Simulation summary

BaAuZn₂Si [I4mm, tetragonal] | HSE06 | bulk modulus B0: 64 GPa
Mg5SeTe4 [I-4m2] | r²SCAN+D3(BJ) | formation energy: -1.11 eV per atom
LaLuY2O6 [Pm], -1% uniaxial strain along [100] | DD-RSH-CAM | computed Eg^dir: 6.746 eV
YNi₂Zn₄ [I4/mmm, tetragonal] | SCAN+rVV10 | mean atomic volume: 14.1 Å³/atom
Ti5Ta [P-62m] | PBEsol (remark: doubtful: the cell is unstable against strain in DFT) | C11: 23.75 GPa | C12: 268.8 GPa | C13: 95.27 GPa | C33: 215.1 GPa | C44: 22.10 GPa
Ti₂PtAl₃ [R-3m, rhombohedral] | PBEsol | lowest optical phonon frequency at Γ (imaginary shown as negative): 90.70 cm⁻¹
Cu2Sb-type manganese aluminum germanide [P4/nmm, tetragonal], +2% biaxial strain in the (110) plane | r²SCAN+rVV10 | magnetization M: 0.81 μB per atom; vs lab value: unstrained MnAlGe (Cu2Sb type, P4/nmm): saturation moment per atom = 0.567 μB (spontaneous moment)
cubic diamond (carbon), +2.4% uniaxial strain along [111], other dimensions held | PBEsol | total (electronic + ionic) dielectric constant: 5.8; vs lab value: C (diamond, Fd-3m): static permittivity = 5.5 (undoped)